Formula & System & Theory & Remark & log₁₀ of the equilibrium fractional surface coverage of the undissociated molecule at 250 °C, reactions excluded \\
\hline
amorphous SiO$_{2}$ surface with an OH density of 4.1 nm⁻² & (benzene)(1,3-cyclohexadiene)ruthenium adsorbed on a full inhibitor layer of acetic acid (bound by AcOH + OH* → C2H3O2* + H2O; 3.4 per nm²), less one molecule per cell,, 10 Pa gas pressure, 1.45 nm² cell & transition-state theory on HSE06-D3(BJ)//r²SCAN+rVV10 & not checked against measurements; one patch of a glass that a learned potential made; the slab has a lower form; with estimated vibrations & -7.1 \\
non-crystalline Si$_{3}$N$_{4}$ with 4.3 surface NH$_{2}$ and 4.3 surface NH per square nanometer & Mo(CO)6 adsorbed on a full inhibitor layer of HCOOH (bound by HCOOH + NH2* → CHO2* + NH3; 4.3 per nm²), less one molecule per cell,, 10 Pa gas pressure, 1.16 nm² cell & transition-state theory on rev-vdW-DF2//r²SCAN+rVV10 & not checked against measurements; one patch of a glass that a learned potential made; the slab has a lower form; with estimated vibrations & -8.1 \\